Ge2 Pd1 Sr2 in C2/m was studied in DFT-r2SCAN, where its interband ε2 (3 eV) equals 8.5 and its interband ε2 (5 eV) equals 5.8.
Within DFT-r2SCAN, YCoRuSi2 in I-4m2 is found to have a field gradient Vzz (Ru) of 0.97 ×10²¹ V/m², a field gradient's asymmetry (Ru) of 0.00, a quadrupole coupling size (Ru) of 10.8 MHz, a highest NQR line (Ru) of 3.25 MHz, a field gradient Vzz (Si) of -2.12 ×10²¹ V/m² and a field gradient's asymmetry (Si) of 0.93.
Within DFT-r2SCAN, Eu2 Li1 in I4/mmm is found to have a reflectance (450 nm) of 56 %, a reflectance (550 nm) of 57 %, a reflectance (633 nm) of 56 % and a reflectance (650 nm) of 55 %.
SiNF in Pmn21 was studied in r2SCAN+rVV10, where its hole density of states mass equals 2.3 m_e, its effective density of valence states at 300 K equals 9e+19 per cm³ and its distance to the next valence band equals 2.17 eV.
Al1 Ge3 Pt4 Sr2 in P-4m2 was studied in DFT-r2SCAN, where its electrons per atom (filled shells, Pt 5d) equals 9.1, its band centre from the Fermi level (filled shells, Pt 5d) equals -3.73 eV, its electrons per atom (filled shells, Al 3p) equals 2.1, its band centre from the Fermi level (filled shells, Al 3p) equals -3.47 eV, its electrons per atom (filled shells, Ge 4s) equals 1.5 and its band centre from the Fermi level (filled shells, Ge 4s) equals -9.07 eV.
Ni3RhGe4 in Pm was studied in DFT-r2SCAN, where its plasma frequency equals 3.92 eV, its rms Fermi velocity equals 5.47 ×10⁵ m/s, its resistivity times mean free path equals 18.5 ×10⁻¹⁶ Ω m², its lowest plasma frequency equals 2.83 eV, its highest plasma frequency equals 4.55 eV and its resistivity times mean free path along best axis equals 15.0 ×10⁻¹⁶ Ω m².
F6 Nb1 Zn1 in P-1 was studied in DFT-r2SCAN, where its elastic constant (C44) equals 25.1 GPa, its elastic constant (C55) equals 32.9 GPa, its elastic constant (C66) equals 21.9 GPa, its elastic constant (C14) equals -13.7 GPa, its elastic constant (C15) equals -2.0 GPa and its elastic constant (C16) equals -2.9 GPa.
In2 La1 Pb1 in P4/mmm was studied in DFT-r2SCAN, where its unscreened plasma energy of free electrons equals 6.33 eV, its least unscreened plasma energy over polarisations equals 6.27 eV, its lowest plasmon equals 12.25 eV, its plasmonic quality −ε1/ε2 at 633 nm equals 0.87, its sunlight absorbed by an opaque piece equals 27 % and its daylight through a 10 nm film equals 24 %.